With r2SCAN, we obtain for tetragonal vanadium ruthenium germanide V5RuGe2 [P-4m2, tetragonal] a calculated band gap of 0.00 eV.
Calculations on cuprite (dicopper oxide) with HSE06 yield a calculated band gap of 2.03 eV. Experimentally, it has a band gap of 2.06 eV (cuprite).
With r2SCAN+rVV10, we obtain for monoclinic lanthanum ruthenium chloride La4RuCl5 [C2/m, monoclinic] a calculated band gap of 0.00 eV.
With HSE06, we obtain for hexagonal LaHSe [P6_3/mmc, hexagonal] a calculated band gap of 2.92 eV.
With HSE06, we obtain for orthorhombic calcium selenogallate [Fddd, orthorhombic] a calculated band gap of 3.03 eV.
With HSE06, we obtain for clinoenstatite (magnesium metasilicate) a calculated band gap of 6.72 eV. When MgSiO3 (enstatite, Pbca) is measured, the band gap is 8.8 eV (300 K, normal-incidence specular reflectance).
With HSE06, we obtain for rhombohedral barium cobalt oxide Ba3Co2O8 [R-3m, rhombohedral] a calculated band gap of 2.66 eV.
With r2SCAN+rVV10, we obtain for YInGa2Br6 [R3] a calculated band gap of 3.10 eV.
With r2SCAN, we obtain for tetragonal intermetallic CaIn2Ga2 [I4/mmm, tetragonal] a calculated band gap of 0.00 eV.
Calculations on Ca2PtGeSi2 [Fmmm] with r2SCAN yield a calculated band gap of 0.00 eV.
Calculations on triclinic TlC6OF5 [P-1, triclinic] with GW (G0W0@r2SCAN) yield a calculated band gap of 4.98 eV.
Calculations on tetragonal hafnium oxysulfide [P4/nmm, tetragonal] with HSE06 yield a calculated band gap of 1.99 eV.
With r2SCAN, we obtain for hexagonal tantalum indium boride Ta3InB2 [P6_3/mmc, hexagonal] a calculated band gap of 0.00 eV.
Calculations on monoclinic barium palladium iodide Ba5PdI4 [C2/m, monoclinic] with r2SCAN+rVV10 yield a calculated band gap of 0.00 eV.
Calculations on tetragonal spinel LiZnNbO4 [P4322] with r2SCAN yield a calculated band gap of 3.43 eV.
Calculations on trigonal calcium nickel copper phosphide Ca3Ni2Cu2P4 [P-3m1, trigonal] with HSE06 yield a calculated band gap of 0.00 eV.
Calculations on rhombohedral Na2SiTeO6 [R3, rhombohedral] with HSE06 yield a calculated band gap of 5.26 eV.
With HSE06, we obtain for monoclinic yttrium americium fluoride Y2AmF8 [C2/m, monoclinic] a calculated band gap of 2.83 eV.
Calculations on AuF3 [R-3c] with HSE06 yield a calculated band gap of 1.56 eV.
With HSE06, we obtain for orthorhombic barium palladium hydride Ba2PdH6 [Cmce, orthorhombic] a calculated band gap of 2.52 eV.
With HSE06, we obtain for trigonal YbGeTeO6 [P312, trigonal] a calculated band gap of 0.00 eV.
Calculations on trigonal lithium uranium ruthenium oxide LiURuO6 [P-31c, trigonal] with HSE06 yield a calculated band gap of 2.22 eV.
Calculations on KPrP4O12 [C2/c] with HSE06 (remark: 4f levels left out) yield a calculated band gap of 7.41 eV.
Calculations on AgMg2GeSe4 [I-42m] with r2SCAN+rVV10 yield a calculated band gap of 0.00 eV.